First-principles data

substitutional Se on Si site 2 of plane 1, with 4 Si nearest neighbors, in sample 2 of an amorphous Ti0.33Si0.67 contact to Si by r2SCAN (VASP, relaxed) -> segregation energy relative to the bulk -1.36 eV, n-SBH change -0.179 eV, extra volume due to the impurity atom 6.08 Å3
sample 3 of the junction between amorphous Ti0.62(Si,Ge)0.38 and the underlying Si0.5Ge0.5 with one S atom in an interstice of the film (site 1, coordination shell of 2 Ti, 3 Ge and 2 Si) by PET-MAD (a learned potential, unrelaxed) -> segregation energy relative to the bulk 0.749 eV
As for Si in plane 2 (site 1, with 4 Si as neighbours) at a contact of amorphous Ti0.50Si0.50 on Si, sample 1 by PET-MAD (a learned potential, unrelaxed) -> segregation energy relative to the bulk -0.154 eV
P dopant occupying Si site 2 in layer 3 of an amorphous Ti0.50(Si,Ge)0.50 contact to Si0.5Ge0.5 (2 Ge and 2 Si nearest neighbors, sample 12) by PET-MAD (a learned potential, unrelaxed) -> segregation energy relative to the bulk -0.0624 eV
substitutional As on Ge site 3 of plane 3, with 3 Ge and 1 Si nearest neighbors, in sample 3 of an amorphous Ti0.33(Si,Ge)0.67 contact to Si0.5Ge0.5 by r2SCAN (VASP, relaxed) -> segregation energy relative to the bulk -0.317 eV, n-SBH change -0.755 eV, extra volume due to the impurity atom 0.135 Å3
sample 3 of the Si/amorphous Ti0.33Si0.67 junction with Sn in place of Si at site 1 of the film (neighbour shell of 4 Si) by r2SCAN (VASP, relaxed, force limit: 0.01, k points: 4, spin orbit: False) -> segregation energy relative to the bulk -0.326 eV, n-SBH change 0.0309 eV, extra volume due to the impurity atom 8.70 Å3